cluster of 3 Mo atoms on the clean rutile TiO$_2$(110) surface, most favorable stacked or standing-up configuration; r²SCAN+rVV10 (remark: depends on the slab's thickness); r$_{min}$(Mo-Mo) within the cluster 2.22 Å; min. distance to a surface oxygen atom 2.10 Å; Bader charge transfer from the cluster to the support (positive when the cluster loses electrons) 1.52 e; m$_s$ of the cluster (Hirshfeld, net) 0.4 Bohr magnetons; adhesion energy relative to the free cluster frozen in its supported geometry (positive = bound) 6.08 eV
Mo6 cluster on Cu(100), most favorable stacked or standing-up configuration; r²SCAN+rVV10; r$_{min}$(Mo-Mo) within the cluster 2.30 Å; min. distance to a surface copper atom 2.47 Å; Bader charge transfer from the cluster to the support (positive when the cluster loses electrons) 1.18 e; m$_s$ of the cluster (Hirshfeld, net) 0.9 Bohr magnetons; adhesion energy relative to the free cluster frozen in its supported geometry (positive = bound) 11.62 eV
supported Mo_3 cluster on the θ-TaN(0001) surface with a complete NH layer in the next N positions, most favorable stacked or standing-up configuration; GGA-PBEsol (remark: an idealized termination); r$_{min}$(Mo-Mo) within the cluster 2.30 Å; min. distance to a surface nitrogen atom 2.00 Å; Bader charge transfer from the cluster to the support (positive when the cluster loses electrons) 1.47 e; m$_s$ of the cluster (Hirshfeld, net) 0.7 Bohr magnetons; adhesion energy relative to the free cluster frozen in its supported geometry (positive = bound) 6.53 eV
Mo6 cluster on Ta(110), energetically best arrangement flat on the substrate; r²SCAN+rVV10; r$_{min}$(Mo-Mo) within the cluster 2.44 Å; min. distance to a surface tantalum atom 2.53 Å; Bader charge transfer from the cluster to the support (positive when the cluster loses electrons) -1.91 e; m$_s$ of the cluster (Hirshfeld, net) 0.0 Bohr magnetons; adhesion energy relative to the free cluster frozen in its supported geometry (positive = bound) 21.59 eV